Calculated properties

the transition state of the gas-phase ligand exchange B(CH2CH3)2(CH3) + Zn(C2H5)2 → B(CH2CH3)3 + Zn(C2H5)(CH3) (singlet path, step 1 of 2) was studied in ωB97X-D3(BJ), where its B-C distance (bond that the reaction breaks) equals 1.63 Å, its B-C Mayer bond order (bond that the reaction breaks) equals 1.19, its Zn-C distance (bond that the reaction breaks) equals 2.03 Å, its Zn-C Mayer bond order (bond that the reaction breaks) equals 0.74, its B-C distance (bond that the reaction forms) equals 2.25 Å and its B-C Mayer bond order (bond that the reaction forms) equals 0.32.